1. bare (100)-oriented copper surface, ordered monolayer of the alkyne C14H26 (R-C≡CH → RCC* + ½ H2, R = dodecyl), grafting density 5.26 molecules/nm², 2 per simulation cell: optB88-vdW on rev-vdW-DF2 geometries (remark: this kind of calculation missed its lab check; such changes were mostly too negative; noisy by about 0.05 eV) ΔΦ -1.93 eV